Relaxed structures from a DFT study of interstitial H near the interface of HfSiO4 on Si(001)

They can include metastable forms and reference structures, such as a clean host or a free molecule. Learned potentials proposed many of the starting structures, and made any amorphous part.

A periodic cell (H5Hf19O88Si123, charge -1), relaxed in r2SCAN:
235
Lattice="10.8885 0 0 0 10.8885 0 -1.2979 0.0441 32.6726" pbc="T T T"
O 3.619 6.864 0.028
O 9.259 1.485 0.111
Si 0.283 5.144 0.434
Si 4.813 5.794 0.436
Si 5.587 10.241 0.453
Si 8.095 2.516 0.631
Si 7.384 8.661 0.603
Si 10.312 0.352 0.677
Si 2.288 2.842 0.748
Si 2.521 7.914 0.747
Si 9.329 4.19 1.729
Si 6.468 1.244 1.759
Si 6.456 6.873 1.794
Si 9.116 9.603 1.85
Si 3.841 4.145 1.892
H 0.851 9.197 1.876
Si 3.816 9.523 1.869
Si 1.03 1.385 2.043
Si 1.146 6.609 2.038
Si -0.104 8.364 2.94
Si 5.214 2.712 3.142
Si 7.948 5.552 3.102
Si 2.485 0.018 3.251
Si 7.822 0.033 3.28
Si 10.585 2.844 3.279
Si 5.129 8.156 3.277
Si 2.525 5.38 3.404
Si 6.602 4.122 4.472
Si 9.319 6.954 4.469
Si 3.827 1.411 4.572
Si 9.224 1.421 4.59
Si 1.113 9.548 4.589
Si 6.498 9.529 4.635
Si 1.071 4.092 4.701
Si 3.825 6.825 4.691
Si 10.616 0.03 5.917
Si 7.889 2.782 5.939
Si 5.237 5.438 5.931
Si 10.563 5.528 5.918
Si 7.901 8.156 5.928
Si 5.149 0.034 5.96
Si 2.45 2.712 5.988
Si 2.43 8.198 5.991
Si 1.077 1.357 7.337
Si 6.528 1.403 7.292
Si 3.833 4.105 7.292
Si 9.258 4.133 7.31
Si 1.054 6.831 7.31
Si 6.551 6.817 7.327
Si 3.796 9.563 7.343
Si 9.248 9.552 7.272
Si 7.889 0.022 8.633
Si 2.449 5.472 8.633
Si 2.432 0.014 8.716
Si -0.281 2.752 8.674
Si 5.178 2.753 8.661
Si 7.9 5.463 8.703
Si -0.288 8.207 8.656
Si 5.167 8.181 8.682
Si 3.829 1.402 10.025
Si 9.221 1.377 10.018
Si 1.113 4.116 10.015
Si 3.778 6.822 10.035
Si 9.259 6.854 10.037
Si 6.548 9.554 10.028
Si 6.518 4.099 10.056
Si 1.064 9.525 10.057
Si 5.189 0.038 11.379
Si 7.854 2.704 11.412
Si 2.498 2.781 11.379
Si -0.247 5.492 11.364
Si 5.145 5.474 11.4
Si 2.424 8.166 11.427
Si 7.893 8.193 11.415
Si -0.316 10.897 11.372
Si 1.107 1.379 12.626
Si 9.252 4.119 12.657
Si 3.834 9.559 12.715
Si 6.492 1.357 12.842
Si 3.834 4.123 12.822
Si 1.072 6.806 12.822
Si 6.499 6.833 12.76
Si 9.235 9.559 12.799
Si -0.226 2.757 13.924
Si 2.443 0.042 14.002
Si 7.858 5.403 14.04
Si 5.171 8.248 14.139
Si 5.155 2.746 14.239
Si 2.471 5.475 14.201
Si -0.318 8.175 14.167
Si 7.851 10.865 14.209
Si 9.322 1.45 15.293
Si 1.058 4.036 15.418
Si 9.09 6.823 15.436
Si 1.155 9.567 15.405
Si 3.668 1.379 15.507
Si 3.859 6.872 15.548
Si 6.607 4.075 15.574
Si 6.523 9.496 15.688
Si -0.125 0.198 16.61
Si -0.498 5.298 16.583
Si 5.626 5.875 16.714
Si 8.36 2.965 16.793
Si 2.737 8.524 16.824
Si 4.896 10.788 16.827
Si 2.014 2.446 16.891
Si 7.322 7.544 16.891
O 9.365 4.199 17.256
O 0.9 1.277 17.389
O 3.848 9.637 17.537
H 9.982 10.338 17.625
O 0.322 6.174 17.68
O 5.351 0.819 18.116
O 8.202 2.04 18.101
H 5.251 5.521 18.106
O 2.072 8.203 18.289
O 2.377 2.984 18.376
O 7.622 7.533 18.509
Hf 0.573 7.163 19.314
O 3.14 0.638 19.623
Si 4.773 0.995 19.611
O -0.325 0.446 19.84
O 9.903 8.557 19.776
Hf 3.186 9.409 19.887
Hf 8.826 1.716 19.956
Hf 1.504 2.089 19.974
O 9.801 5.88 20.012
O -0.127 3.256 20.148
O 4.144 7.725 20.1
O 5.078 2.44 20.24
O 7.498 0.38 20.301
O 4.32 5.037 20.26
O 1.933 6.246 20.331
O 1.261 9.214 20.343
O 8.31 3.632 20.447
Hf 8.229 7.282 20.372
Si -0.24 9.838 20.511
O 5.19 10.53 20.474
Si 9.7 4.382 20.722
Si 3.504 6.361 20.744
Si 4.227 3.61 21.018
O 2.685 3.16 21.095
O 7.589 8.983 21.277
Si 6.61 10.357 21.445
O 7.031 6.218 21.662
O 1.373 0.941 21.887
O 9.323 1.654 22.106
O 3.159 9.755 22.054
O -0.638 9.897 22.073
O 9.941 4.723 22.298
O 3.608 6.56 22.325
O 9.281 7.354 22.354
O 4.886 3.87 22.51
O 5.726 9.241 22.608
Si 2.653 0.29 22.717
O 6.902 0.569 22.653
O 3.821 1.348 22.923
Si 8.011 1.665 23.124
Si 9.645 6.026 23.226
Hf 7.334 7.999 23.204
Hf -0.194 0.385 23.322
Hf 6.533 5.032 23.342
Hf 4.117 8.189 23.326
O 7.334 3.109 23.369
O 5.723 6.963 23.907
O 2.072 7.982 24.025
O 8.235 5.893 24.061
O 1.839 10.891 24.104
Hf 4.555 2.674 24.215
O 0.031 6.174 24.183
O 8.894 0.991 24.354
O 7.828 9.142 24.662
Si 1.33 6.809 24.885
O 5.665 1.291 25.017
O -0.25 10.012 24.955
O 5.604 4.373 25.17
O 2.423 5.651 25.215
O 3.973 9.209 25.156
O 2.985 3.101 25.331
Hf 1.741 9.422 25.734
Hf 8.853 10.317 25.81
Si 2.505 4.377 26.216
O 0.945 7.671 26.2
Si 5.897 1.085 26.583
Si 4.518 9.255 26.689
O 7.435 0.678 26.924
O 1.047 4.265 26.939
O -1.068 1.164 26.954
O 5.64 8.148 27.058
O 5.052 10.715 27.086
Hf 5.69 4.412 27.232
O 1.197 10.636 27.203
O 5.593 2.482 27.297
O 3.57 4.6 27.445
O 8.968 9.154 27.405
O 3.138 9.087 27.5
O 7.612 4.699 27.732
Si 0.197 0.767 27.827
O 1.113 2.009 28.405
O 5.169 6.137 28.645
Si 5.786 7.642 28.621
Hf 8.398 1.087 28.692
Hf 0.583 4.088 28.792
O 9.552 3.189 28.889
Si 8.465 8.874 28.91
Si 8.636 4.587 28.984
O -0.935 5.595 29.045
O 7.371 7.664 28.992
O 3.516 0.839 29.058
O -0.6 0.275 29.181
O 5.243 3.804 29.529
O 7.824 10.251 29.46
Si 2.292 1.688 29.589
O 1.613 5.709 29.634
O 4.892 8.569 29.573
Hf 3.663 5.038 29.717
Hf 3.331 9.777 29.684
O 7.151 2.067 29.778
O -1.101 8.491 29.828
O 2.396 3.3 29.901
O 1.605 8.772 29.917
O 7.71 4.544 30.323
Si 6.533 3.394 30.431
Hf 0.181 7.012 30.418
O 1.553 0.664 30.612
Hf 0.175 10.088 30.766
O 3.974 5.378 31.591
O 3.811 10.265 31.564
O -0.928 6.048 31.71
H 6.521 8.304 31.907
O 6.089 3.199 31.96
O -1.088 10.804 32.017
O 0.386 8.405 32.053
H 1.748 2.163 32.377
O -0.08 3.898 32.658

A periodic cell (H5Hf19O88Si123, net moment 1 μB), relaxed in r2SCAN:
235
Lattice="10.8885 0 0 0 10.8885 0 -1.2979 0.0441 32.6726" pbc="T T T"
O 1.175 4.095 0.044
O 3.558 6.805 0.019
O 9.245 1.447 0.133
Si 4.814 5.784 0.433
Si 5.618 10.24 0.452
Si 0.144 5.255 0.606
Si 7.427 8.657 0.638
Si 10.338 0.368 0.715
Si 8.106 2.508 0.656
Si 2.217 2.97 0.713
Si 2.546 7.914 0.735
Si 6.46 1.251 1.76
Si 9.28 4.169 1.831
Si 6.426 6.888 1.802
Si 3.825 9.54 1.849
Si 3.825 4.165 1.889
Si 9.173 9.591 1.896
Si 1.026 1.465 2.035
Si 1.091 6.769 2.099
Si 5.168 2.699 3.143
Si 7.846 5.516 3.127
Si 2.451 0.03 3.211
Si 10.532 8.211 3.246
Si 7.833 0.046 3.285
Si 10.571 2.846 3.34
Si 5.1 8.161 3.287
Si 2.494 5.433 3.389
Si 6.528 4.099 4.514
Si 3.791 1.4 4.578
Si 9.197 1.43 4.629
Si 9.172 6.84 4.585
Si 6.478 9.55 4.626
Si 1.067 9.563 4.574
Si 1.072 4.122 4.711
Si 3.799 6.841 4.708
Si 10.595 0.048 5.93
Si 5.125 0.043 5.959
Si 2.436 2.719 5.988
Si 7.854 2.787 5.962
Si 5.19 5.444 5.951
Si 10.557 5.512 5.967
Si 2.404 8.221 5.982
Si 7.844 8.188 5.971
Si 1.06 1.372 7.344
Si 6.498 1.407 7.307
Si 3.804 4.106 7.311
Si 9.221 4.133 7.337
Si 6.512 6.814 7.35
Si 1.036 6.86 7.324
Si 3.771 9.578 7.343
Si 9.233 9.566 7.29
Si 7.867 0.033 8.637
Si 2.424 5.484 8.632
Si 2.417 0.032 8.714
Si -0.303 2.757 8.679
Si 5.156 2.761 8.67
Si 7.876 5.475 8.716
Si -0.31 8.219 8.668
Si 5.134 8.193 8.684
Si 3.809 1.413 10.033
Si 9.2 1.386 10.022
Si 1.089 4.13 10.016
Si 3.755 6.829 10.037
Si 9.237 6.866 10.046
Si 6.526 9.562 10.028
Si 6.497 4.107 10.064
Si 1.049 9.541 10.057
Si -0.333 0.022 11.367
Si 5.171 0.049 11.375
Si 7.836 2.714 11.411
Si 2.477 2.795 11.374
Si -0.268 5.502 11.363
Si 5.126 5.486 11.396
Si 2.406 8.178 11.421
Si 7.872 8.205 11.413
Si 1.089 1.392 12.622
Si 9.234 4.128 12.655
Si 3.817 9.57 12.71
Si 6.477 1.367 12.839
Si 3.816 4.134 12.817
Si 1.056 6.818 12.817
Si 6.481 6.844 12.757
Si 9.218 9.573 12.793
Si -0.242 2.769 13.916
Si 2.428 0.055 13.99
Si 7.841 5.413 14.029
Si 5.158 8.26 14.126
Si 5.141 2.758 14.228
Si 2.457 5.488 14.19
Si -0.333 8.191 14.156
Si 7.839 10.879 14.204
Si 9.311 1.464 15.291
Si 1.045 4.047 15.406
Si 9.077 6.834 15.42
Si 1.141 9.584 15.398
Si 3.655 1.39 15.496
Si 3.849 6.884 15.534
Si 6.594 4.086 15.565
Si 6.511 9.505 15.676
Si -0.133 0.216 16.608
Si -0.511 5.31 16.567
Si 5.615 5.888 16.701
Si 8.348 2.982 16.785
Si 2.73 8.536 16.803
Si 4.888 10.8 16.813
Si 2.007 2.46 16.875
Si 7.312 7.554 16.872
O 9.352 4.216 17.249
O 0.892 1.294 17.396
O 3.837 9.651 17.533
H 9.975 10.356 17.625
O 0.309 6.186 17.668
O 5.349 0.825 18.105
O 8.193 2.066 18.104
H 5.238 5.536 18.093
O 2.075 8.207 18.277
O 2.379 2.999 18.362
O 7.623 7.547 18.495
Hf 0.576 7.172 19.295
O 3.144 0.648 19.621
Si 4.776 1.004 19.6
O -0.322 0.464 19.842
O 9.907 8.57 19.771
Hf 3.187 9.415 19.847
Hf 8.829 1.74 19.946
Hf 1.505 2.097 19.943
O 9.802 5.892 20.007
O -0.131 3.263 20.138
O 4.145 7.737 20.099
O 5.084 2.45 20.23
O 4.318 5.052 20.249
O 7.508 0.397 20.305
O 1.929 6.256 20.324
Hf 8.24 7.301 20.343
O 1.268 9.234 20.328
O 8.312 3.647 20.471
Si -0.233 9.852 20.501
O 5.197 10.541 20.467
Si 9.709 4.396 20.72
Si 3.499 6.374 20.733
Si 4.223 3.62 20.995
O 2.687 3.16 21.081
O 7.591 8.991 21.267
Si 6.616 10.367 21.43
O 7.042 6.233 21.654
O 1.378 0.953 21.891
O 3.163 9.756 22.049
O 9.329 1.665 22.12
O -0.627 9.906 22.067
O 9.969 4.738 22.294
O 3.604 6.572 22.317
O 9.289 7.365 22.357
O 4.89 3.887 22.489
O 5.731 9.244 22.606
Si 2.66 0.29 22.705
O 6.909 0.56 22.657
O 3.835 1.342 22.924
Si 8.009 1.664 23.126
Si 9.658 6.036 23.223
Hf 7.337 8.003 23.182
Hf -0.186 0.403 23.3
Hf 6.548 5.05 23.299
Hf 4.117 8.197 23.31
O 7.304 3.097 23.372
O 5.73 6.96 23.89
O 2.065 7.992 24.024
O 8.245 5.883 24.051
O 1.852 10.896 24.101
Hf 4.601 2.672 24.171
O 0.035 6.177 24.201
O 8.892 0.987 24.362
O 7.843 9.116 24.672
Si 1.34 6.812 24.887
O 5.708 1.313 25.019
O -0.228 10.022 24.959
O 5.637 4.387 25.174
O 2.448 5.663 25.221
O 3.962 9.194 25.177
O 3.047 3.111 25.322
Hf 1.735 9.43 25.71
Hf 8.864 10.306 25.785
Si 2.566 4.383 26.203
O 0.97 7.673 26.212
Si 5.925 1.096 26.579
Si 4.53 9.271 26.696
O 7.449 0.642 26.933
O -1.044 1.162 26.974
O 1.113 4.26 26.951
O 5.683 8.192 27.075
O 5.038 10.749 27.067
Hf 5.747 4.422 27.188
O 1.213 10.597 27.247
O 5.685 2.494 27.323
O 3.63 4.598 27.443
O 9.006 9.168 27.414
O 3.181 9.082 27.556
O 7.676 4.738 27.725
Si 0.222 0.754 27.837
O 1.157 1.989 28.414
O 5.215 6.149 28.638
Si 5.823 7.658 28.623
Hf 8.419 1.072 28.677
Hf 0.659 4.075 28.794
O 9.622 3.219 28.857
Si 8.496 8.878 28.905
Si 8.706 4.601 28.952
O 7.409 7.664 29.008
O 3.575 0.818 29.087
O -0.867 5.612 29.147
O -0.58 0.291 29.209
O 7.859 10.249 29.481
Si 2.341 1.668 29.589
O 5.323 3.821 29.56
O 1.674 5.713 29.645
O 4.935 8.568 29.602
Hf 3.739 5.034 29.703
Hf 3.359 9.751 29.672
O 7.261 2.111 29.814
O -1.064 8.486 29.827
O 2.453 3.286 29.89
O 1.597 8.695 29.927
O 7.8 4.595 30.328
Hf 0.308 7.079 30.368
Si 6.612 3.425 30.452
O 1.6 0.621 30.602
Hf 0.175 10.101 30.779
H 8.81 5.781 31.275
O 3.992 5.398 31.587
O 3.833 10.216 31.566
O 9.548 6.164 31.797
H 6.551 8.296 31.939
O 6.174 3.256 31.982
O 0.35 8.361 32.059
O -1.042 10.798 32.068
H 1.548 2.334 32.235

A periodic cell (H5Hf19O88Si123, net moment 1 μB), relaxed in r2SCAN:
235
Lattice="10.8885 0 0 0 10.8885 0 -1.2979 0.0441 32.6726" pbc="T T T"
O 3.659 6.897 0.097
O 9.212 1.434 0.18
Si 0.256 5.444 0.18
O 0.659 3.866 0.342
Si 4.803 5.762 0.421
Si 5.586 10.22 0.465
Si 10.304 0.332 0.702
Si 8.085 2.52 0.655
Si 1.975 2.945 0.731
Si 2.541 7.946 0.703
Si 7.374 8.607 0.652
Si 6.418 1.249 1.727
Si 3.7 4.134 1.807
Si 6.407 6.825 1.828
Si 3.801 9.522 1.879
Si 9.126 9.559 1.881
Si 1.006 6.746 1.983
Si 0.975 1.363 2.096
Si 9.126 4.002 2.112
Si 5.073 2.683 3.095
Si 7.758 5.479 3.234
Si 10.49 8.162 3.214
Si 7.786 0.027 3.265
Si 2.399 5.424 3.319
Si 5.067 8.121 3.294
Si 2.419 10.856 3.262
Si 10.54 2.733 3.442
Si 6.41 4.051 4.544
Si 3.748 1.381 4.583
Si 9.14 6.818 4.604
Si 1.008 9.496 4.586
Si 6.444 9.521 4.619
Si 9.135 1.346 4.684
Si 1.039 4.1 4.709
Si 3.725 6.795 4.678
Si 5.091 0.014 5.962
Si 2.397 2.705 6.004
Si 7.783 2.747 5.974
Si 5.098 5.411 5.975
Si 10.521 5.476 5.984
Si 2.355 8.17 5.994
Si 7.805 8.169 5.987
Si 10.545 10.863 5.971
Si 1.014 1.341 7.345
Si 6.45 1.368 7.331
Si 9.167 4.097 7.338
Si 0.995 6.818 7.348
Si 6.456 6.785 7.346
Si 3.729 9.544 7.34
Si 9.188 9.517 7.336
Si 3.748 4.074 7.352
Si 5.116 2.73 8.699
Si 10.54 2.726 8.691
Si 7.827 5.447 8.724
Si 2.376 5.452 8.677
Si -0.346 8.175 8.705
Si 5.094 8.169 8.698
Si 2.378 10.892 8.723
Si 7.825 10.89 8.671
Si 9.164 1.359 10.043
Si 1.039 4.094 10.043
Si 3.768 1.38 10.053
Si 6.461 4.079 10.082
Si 3.721 6.806 10.058
Si 9.194 6.825 10.069
Si 1.015 9.515 10.073
Si 6.484 9.531 10.052
Si 5.135 0.024 11.403
Si 7.805 2.693 11.435
Si 2.442 2.768 11.401
Si -0.308 5.471 11.395
Si 5.096 5.463 11.42
Si 2.376 8.158 11.446
Si 7.838 8.178 11.438
Si -0.362 10.886 11.39
Si 1.058 1.367 12.649
Si 9.201 4.1 12.688
Si 3.786 9.544 12.737
Si 3.787 4.113 12.838
Si 1.025 6.795 12.836
Si 6.453 6.817 12.782
Si 9.19 9.549 12.811
Si 6.446 1.346 12.859
Si -0.268 2.747 13.95
Si 2.402 0.034 14.019
Si 7.815 5.393 14.064
Si 2.433 5.471 14.216
Si -0.357 8.171 14.176
Si 5.134 8.237 14.153
Si 7.815 10.861 14.221
Si 5.119 2.745 14.252
Si 9.281 1.443 15.316
Si 1.024 4.032 15.431
Si 9.059 6.818 15.444
Si 1.116 9.559 15.419
Si 3.639 1.374 15.511
Si 6.568 4.07 15.6
Si 3.827 6.866 15.562
Si 6.495 9.486 15.69
Si -0.158 0.193 16.626
Si -0.519 5.306 16.599
Si 5.596 5.878 16.733
Si 8.334 2.972 16.816
Si 2.718 8.53 16.828
Si 4.881 10.79 16.823
Si 1.992 2.441 16.891
Si 7.3 7.543 16.901
O 9.335 4.212 17.265
O 0.878 1.274 17.377
O 3.831 9.646 17.53
O 0.311 6.187 17.682
H 9.957 10.343 17.653
O 5.363 0.814 18.104
O 8.197 2.055 18.129
H 5.222 5.528 18.124
O 2.066 8.213 18.295
O 2.373 2.979 18.369
O 7.63 7.545 18.511
Hf 0.592 7.167 19.323
O 3.17 0.651 19.628
Si 4.803 1.005 19.605
O 9.933 8.576 19.78
O -0.288 0.464 19.854
Hf 3.206 9.424 19.893
Hf 8.862 1.737 19.972
Hf 1.538 2.108 19.996
O 9.825 5.892 20.02
O 4.171 7.742 20.069
O 5.115 2.458 20.212
O -0.098 3.271 20.157
O 4.354 5.06 20.235
O 7.538 0.397 20.312
O 1.963 6.257 20.33
Hf 8.264 7.304 20.366
O 1.289 9.222 20.363
O 8.341 3.649 20.481
Si -0.209 9.853 20.522
O 5.229 10.548 20.475
Si 9.735 4.398 20.74
Si 3.538 6.382 20.727
Si 4.274 3.634 20.993
O 2.735 3.181 21.093
O 7.634 9.001 21.28
Si 6.648 10.371 21.446
O 7.077 6.244 21.659
O 1.427 0.96 21.899
O 9.364 1.676 22.121
O 3.202 9.763 22.055
O -0.6 9.92 22.086
O -0.887 4.744 22.31
O 3.661 6.59 22.306
O 9.334 7.374 22.357
O 4.956 3.899 22.473
O 5.772 9.253 22.609
Si 2.713 0.303 22.717
O 6.948 0.569 22.665
O 3.901 1.344 22.9
Si 8.052 1.668 23.137
Si 9.709 6.052 23.235
Hf 7.389 8.019 23.203
Hf -0.138 0.409 23.326
Hf 6.593 5.06 23.322
Hf 4.17 8.202 23.328
O 7.335 3.095 23.388
O 5.778 6.975 23.904
O 2.13 8.012 24.033
O 8.293 5.905 24.058
O 1.904 10.918 24.11
Hf 4.69 2.664 24.156
O 0.096 6.202 24.195
O 8.946 1 24.364
O 7.891 9.146 24.672
Si 1.404 6.827 24.892
O 5.753 1.29 25.031
O -0.176 10.03 24.961
O 5.69 4.397 25.155
O 2.525 5.683 25.194
O 4.035 9.251 25.157
O 3.124 3.121 25.263
Hf 1.804 9.448 25.731
Hf 8.921 10.322 25.807
Si 2.637 4.382 26.157
O 1.034 7.684 26.218
Si 5.986 1.107 26.595
Si 4.593 9.306 26.682
O 7.511 0.654 26.933
O -0.991 1.198 26.949
O 1.166 4.236 26.85
O 5.741 8.222 27.044
O 5.092 10.774 27.113
Hf 5.813 4.446 27.185
O 1.272 10.66 27.218
O 5.769 2.514 27.321
O 3.692 4.58 27.406
O 9.071 9.176 27.409
O 3.225 9.113 27.511
O 7.732 4.789 27.661
Si 0.277 0.81 27.82
O 1.203 2.046 28.402
O 5.269 6.18 28.594
Si 5.883 7.687 28.595
Hf 8.479 1.134 28.678
Hf 0.71 4.153 28.704
O 9.678 3.29 28.819
Si 8.773 4.689 28.896
O -0.793 5.703 28.93
Si 8.552 8.92 28.909
O 7.46 7.708 28.993
O 3.594 0.9 29.107
O -0.524 0.345 29.189
O 1.82 5.814 29.378
O 5.395 3.861 29.545
O 7.908 10.301 29.453
Si 2.354 1.746 29.611
O 4.99 8.603 29.566
Hf 3.441 9.823 29.643
Hf 3.788 5.063 29.661
O 7.324 2.138 29.846
O -1.017 8.551 29.834
O 2.474 3.366 29.887
O 1.683 8.862 29.854
Hf 0.437 7.131 30.169
O 7.865 4.651 30.253
Si 6.704 3.494 30.435
O 1.61 0.749 30.659
Hf 0.231 10.169 30.783
O -0.164 5.927 31.548
O 3.973 5.415 31.567
O 3.844 10.233 31.572
O 6.274 3.349 31.983
H 6.493 8.248 31.953
O 0.492 8.488 32
H 1.202 2.428 32.144
O -1.059 10.822 32.055
H 8.41 5.647 32.544

A periodic cell (H5Hf19O88Si123, charge +1), relaxed in r2SCAN:
235
Lattice="10.8885 0 0 0 10.8885 0 -1.2979 0.0441 32.6726" pbc="T T T"
H 9.59 5.773 0.027
O 3.646 6.889 0.089
O 9.192 1.389 0.158
Si 0.161 5.601 0.256
Si 4.783 5.741 0.389
Si 5.591 10.195 0.428
Si 8.051 2.45 0.621
Si 7.379 8.59 0.624
Si 10.277 0.281 0.69
Si 1.749 3.059 0.728
O 0.362 4.013 0.669
Si 2.56 7.966 0.699
Si 6.385 1.224 1.723
Si 3.63 4.121 1.741
Si 6.399 6.809 1.788
Si 3.828 9.526 1.869
Si 9.101 9.541 1.891
Si 1.028 6.839 2.025
Si 0.953 1.333 2.061
Si 9.068 3.84 2.205
Si 5.036 2.687 3.047
Si 7.817 5.527 3.183
Si 10.497 8.213 3.249
Si 2.439 10.868 3.235
Si 7.766 0.016 3.262
Si 2.394 5.429 3.299
Si 5.082 8.11 3.279
Si 10.579 2.676 3.493
Si 6.443 4.023 4.48
Si 3.755 1.386 4.572
Si 9.171 6.832 4.616
Si 1.034 9.53 4.593
Si 6.44 9.508 4.619
Si 9.111 1.311 4.705
Si 1.053 4.11 4.715
Si 3.739 6.786 4.658
Si 5.143 5.418 5.937
Si 5.093 0.012 5.954
Si 2.413 2.708 6
Si 7.784 2.744 5.97
Si 10.531 5.473 5.991
Si 2.373 8.171 5.981
Si 7.815 8.172 5.988
Si 10.567 10.871 5.987
Si 6.453 1.361 7.327
Si 3.787 4.074 7.325
Si 9.171 4.097 7.336
Si 1.015 6.822 7.34
Si 6.473 6.786 7.342
Si 3.737 9.543 7.336
Si 9.203 9.515 7.336
Si 1.028 1.356 7.352
Si -0.34 2.732 8.692
Si 5.129 2.729 8.695
Si 7.837 5.448 8.724
Si 2.408 5.455 8.656
Si -0.33 8.175 8.702
Si 5.105 8.169 8.691
Si 2.388 10.892 8.72
Si 7.839 10.891 8.665
Si 3.779 1.38 10.048
Si 9.175 1.36 10.041
Si 1.062 4.099 10.028
Si 6.498 9.53 10.045
Si 6.472 4.078 10.08
Si 3.736 6.807 10.053
Si 9.208 6.826 10.064
Si 1.027 9.516 10.072
Si 5.148 0.024 11.396
Si 7.817 2.692 11.432
Si 2.453 2.769 11.394
Si -0.287 5.474 11.385
Si 5.108 5.463 11.416
Si 2.389 8.158 11.441
Si 7.851 8.178 11.433
Si -0.351 10.887 11.387
Si 1.069 1.369 12.644
Si 9.217 4.1 12.677
Si 3.8 9.545 12.732
Si 3.797 4.114 12.833
Si 1.039 6.796 12.832
Si 6.465 6.818 12.777
Si 9.201 9.549 12.808
Si 6.457 1.345 12.855
Si -0.257 2.748 13.945
Si 2.414 0.035 14.014
Si 7.83 5.393 14.055
Si 5.145 8.237 14.149
Si 5.129 2.744 14.246
Si 2.444 5.471 14.212
Si -0.346 8.17 14.171
Si 7.825 10.86 14.217
Si 9.29 1.443 15.311
Si 1.034 4.032 15.427
Si 9.069 6.817 15.438
Si 1.126 9.559 15.411
Si 3.65 1.375 15.507
Si 6.581 4.069 15.59
Si 3.837 6.866 15.558
Si 6.505 9.486 15.687
Si -0.15 0.19 16.619
Si -0.51 5.307 16.595
Si 5.607 5.875 16.726
Si 8.343 2.971 16.813
Si 2.725 8.53 16.825
Si 4.89 10.79 16.821
Si 2 2.439 16.888
Si 7.31 7.542 16.895
O 9.344 4.212 17.257
O 0.887 1.271 17.366
O 3.839 9.645 17.519
H 9.965 10.338 17.645
O 0.318 6.189 17.675
O 5.368 0.813 18.102
O 8.204 2.054 18.124
H 5.232 5.519 18.115
O 2.068 8.217 18.289
O 2.377 2.978 18.365
O 7.638 7.544 18.503
Hf 0.596 7.168 19.321
O 3.172 0.649 19.624
Si 4.806 1.003 19.604
O 9.934 8.575 19.779
O -0.29 0.463 19.853
Hf 3.209 9.424 19.896
Hf 8.862 1.738 19.973
Hf 1.542 2.109 19.995
O 9.829 5.892 20.016
O 4.175 7.742 20.059
O 5.118 2.457 20.21
O -0.098 3.268 20.154
O 4.358 5.059 20.229
O 7.537 0.4 20.315
O 1.968 6.257 20.324
Hf 8.268 7.304 20.361
O 1.29 9.22 20.36
O 8.343 3.65 20.482
Si -0.208 9.853 20.52
O 5.229 10.545 20.473
Si 9.739 4.398 20.737
Si 3.543 6.383 20.718
Si 4.277 3.634 20.989
O 2.737 3.181 21.091
O 7.635 8.998 21.277
Si 6.649 10.367 21.444
O 7.078 6.245 21.657
O 1.428 0.961 21.896
O 9.358 1.677 22.128
O 3.202 9.759 22.054
O -0.599 9.921 22.085
O -0.882 4.742 22.307
O 3.666 6.592 22.298
O 9.335 7.371 22.357
O 4.956 3.9 22.47
O 5.772 9.245 22.607
Si 2.713 0.3 22.714
O 6.946 0.557 22.67
O 3.904 1.337 22.902
Si 8.045 1.66 23.142
Si 9.711 6.047 23.233
Hf 7.391 8.014 23.199
Hf -0.141 0.413 23.321
Hf 6.591 5.063 23.311
Hf 4.172 8.197 23.327
O 7.306 3.076 23.399
O 5.779 6.968 23.905
O 2.134 8.003 24.037
Hf 4.715 2.649 24.147
O 8.293 5.895 24.053
O 1.9 10.913 24.104
O 0.095 6.196 24.198
O 8.941 0.995 24.37
O 7.891 9.133 24.679
Si 1.403 6.819 24.897
O 5.75 1.268 25.05
O -0.177 10.031 24.965
O 5.701 4.395 25.159
O 2.522 5.675 25.208
O 4.031 9.255 25.163
O 3.15 3.116 25.263
Hf 1.791 9.446 25.715
Hf 8.916 10.316 25.804
Si 2.646 4.367 26.158
O 1.03 7.683 26.218
Si 5.98 1.095 26.614
Si 4.595 9.299 26.682
O 1.179 4.211 26.863
O 7.505 0.634 26.953
O -0.99 1.192 26.966
O 5.754 8.226 27.044
O 5.074 10.77 27.144
Hf 5.826 4.437 27.171
O 1.298 10.667 27.214
O 5.776 2.507 27.338
O 3.697 4.57 27.416
O 9.085 9.179 27.416
O 3.236 9.079 27.526
O 7.739 4.778 27.683
Si 0.287 0.798 27.823
O 1.192 2.031 28.443
O 5.283 6.164 28.578
Si 5.9 7.671 28.586
Hf 8.484 1.115 28.685
Hf 0.713 4.137 28.713
O 9.683 3.282 28.838
Si 8.777 4.681 28.916
Si 8.564 8.908 28.91
O -0.789 5.695 28.963
O 7.476 7.691 28.987
O -0.511 0.311 29.19
O 3.543 0.863 29.158
O 1.807 5.805 29.419
O 7.92 10.284 29.47
O 5.396 3.85 29.568
Hf 3.793 5.052 29.635
O 5.009 8.569 29.578
Hf 3.448 9.771 29.603
Si 2.327 1.739 29.67
O -1.012 8.526 29.843
O 7.336 2.128 29.866
O 2.478 3.363 29.905
O 1.674 8.856 29.869
Hf 0.417 7.107 30.205
O 7.875 4.646 30.281
Si 6.713 3.488 30.436
O 1.556 0.816 30.766
Hf 0.245 10.172 30.787
O 3.976 5.413 31.552
O -0.249 5.891 31.599
O 3.826 10.201 31.554
H 6.526 8.247 31.93
H 0.712 2.741 31.99
O 6.286 3.353 31.996
O 0.476 8.468 32.009
O -1.083 10.764 32.059
